| Formula | Space group | Case | Method | Remark | Result |
|---|---|---|---|---|---|
| ordered Sn0.375Ge0.4375Si0.1875 | Pm | - | HSE12 | - | calculated ε(lowest unoccupied) − ε(highest occupied) 0.000 eV |
| indium gallium aluminum arsenide (InGa5AlAs7) | R3m | V_As^{0} (site 5 of 7), 42-atom cell | GGA-PBEsol | - | calculated ε(lowest unoccupied) − ε(highest occupied) 0.000 eV |
| Cd2 Pb5 Se2 Te5 | Cm | As_Te (site 4 of 5), 1 in 15 | HSE | doubtful: a missing or small moment may come from starting with too little spin, or none | calculated ε(lowest unoccupied) − ε(highest occupied) 0.000 eV |
| H2 Hf1 Se1 | R3m | V_H^{0} (site 2 of 2), 32-atom cell | HSE | - | calculated ε(lowest unoccupied) − ε(highest occupied) 0.000 eV |
| Ge7 S2 Se1 Te4 | Cm | V_S^{0} (site 1 of 2), 42-atom cell | HSE | - | calculated ε(lowest unoccupied) − ε(highest occupied) 0.146 eV |
| ordered Si0.5Ge0.5 | Pmm2 | Mg_Si (site 3 of 5), 1 in 16 | SCAN+rVV10 | - | calculated ε(lowest unoccupied) − ε(highest occupied) 0.000 eV |
| Ge5 Se5 Sn1 Te1 | P3m1 | Ge_Te^{0}, 48-atom cell | optPBE-vdW | - | calculated ε(lowest unoccupied) − ε(highest occupied) 0.000 eV |
| barium phosphide (Ba5P4) | Cmce | Ge_P (next to 1 P), 1 in 16 | DSH | - | calculated ε(lowest unoccupied) − ε(highest occupied) 0.743 eV; total spin magnetic moment of the cell 1 μ_B; largest local magnetic moment (spin contribution) 0.176 μ_B |
| laitakarite (Bi4Se3) | - | Cd_Bi (3-fold site), 1 in 16 | rVV10 | - | calculated ε(lowest unoccupied) − ε(highest occupied) 0.000 eV |
| hafnium platinum selenide (Hf3PtSe8) | P-3m1 | Hf_i^{0}, 36-atom cell | r²SCAN+D3(BJ) | - | calculated ε(lowest unoccupied) − ε(highest occupied) 0.000 eV |
| Fr2PtH2 | I4/mmm | Rh substituting for Pt, 1 in 5 | HSE | - | calculated ε(lowest unoccupied) − ε(highest occupied) 1.250 eV; total spin magnetic moment of the cell 1 μ_B; largest local magnetic moment (spin contribution) 0.663 μ_B |
| TiSi2-type RuAl2 | - | Pb_Ru, 1 in 8 | LDA (VWN) | - | calculated ε(lowest unoccupied) − ε(highest occupied) 0.000 eV |
| magnesium cadmium zinc selenide (MgCd2ZnSe4) | P-42m | Cd_i^{0}, 32-atom cell | optB86b-vdW | - | calculated ε(lowest unoccupied) − ε(highest occupied) 0.737 eV |
| silver tetracyanoborate (AgBC4N4) | P-43m | Ti_Ag, 1 in 4 | HSE | doubtful: the run may have ended in a false, metastable or unconverged electronic or spin state | calculated ε(lowest unoccupied) − ε(highest occupied) 0.353 eV |
| Pt2 S7 Sn2 Te1 | Cm | V_S^{0} (site 3 of 5), 24-atom cell | r²SCAN | - | calculated ε(lowest unoccupied) − ε(highest occupied) 0.026 eV |
| titanium palladium silicide (TiPdSi) | Pnma | In_Si, 1 in 8 | HSE | - | calculated ε(lowest unoccupied) − ε(highest occupied) 0.000 eV |
| Cd1 Cu2 S3 Si1 Te1 | Cm | Bi_S (site 1 of 2), 1 in 12 | PBEsol+D3(BJ) | - | calculated ε(lowest unoccupied) − ε(highest occupied) 0.000 eV |
| indium gallium aluminum antimonide (InGa4AlSb6) | P2 | Te_Sb (next to 1 Al, 2 Ga and 1 In), 1 in 24 | HSE | - | calculated ε(lowest unoccupied) − ε(highest occupied) 0.000 eV |
| cinnabar-type mercury(II) telluride | - | Fe_Hg, 1 in 12 | PBEsol+SOC | - | calculated ε(lowest unoccupied) − ε(highest occupied) 0.000 eV |
| Cd3 Hg9 Mg3 P2 Te13 | Cm | close pair | N12 | - | calculated ε(lowest unoccupied) − ε(highest occupied) 0.000 eV |
| As4 Si2 Sn1 | P-42m | Al_Sn, 1 in 4 | SCAN | - | calculated ε(lowest unoccupied) − ε(highest occupied) 0.000 eV |
| sodium lithium cobalt fluoride (NaLi2CoF6) | R3 | - | PBEsol0 | - | calculated ε(lowest unoccupied) − ε(highest occupied) 4.620 eV; largest local magnetic moment (spin contribution) 3.303 μ_B |
| barium nickel oxide (Ba3NiO4) | R-3c | Cu_Ni, 1 in 4 | HSE | - | calculated ε(lowest unoccupied) − ε(highest occupied) 2.074 eV; total spin magnetic moment of the cell 7 μ_B; largest local magnetic moment (spin contribution) 1.518 μ_B |
| Ga1 In7 S3 Se5 | P3m1 | Cl_S (site 3 of 3), 1 in 12 | rVV10 | doubtful: the moment doesn't fit the electron count, so bands are partly filled on this k-mesh | calculated ε(lowest unoccupied) − ε(highest occupied) 0.000 eV |